First-principles data

Compound & Space group & Method & Mean nearest-neighbour (NN) distance of germanium for a coordination number of 12 [Å] \\
\hline
orthorhombic Cu$_{21}$GeSi$_2$ & Immm, No. 71 & DFT-r2SCAN & 2.570 \\